Calculations on a sheet of Al4TeSeS2 with HSE (remark: doubtful) yield an ionization potential (IP) of 5.93 eV. Calculations on a neutral missing Mg atom (v(Mg)) in ordered Mg2Si0.25Ge0.75 in Pm-3m (24-atom supercell, referenced to the pure elements) with r²SCAN (remark: doubtful) yield an energy of formation of 1.97 eV. With PET-MAD-S 1.6 (machine-learned potential), we obtain for a Ge atom occupying an Al lattice site (Ge(Al)) in ordered In0.5Al0.5Sb in R3m (biaxially strained by +0.75% in the (0001) plane ({111} in cubic notation), substituted fraction 1/7) a substitution energy of 0.98 eV. With revPBE+D3, we obtain for GeSi2N4 in P21/m a calculated lowest direct band-gap energy E_dir of 3.876 eV.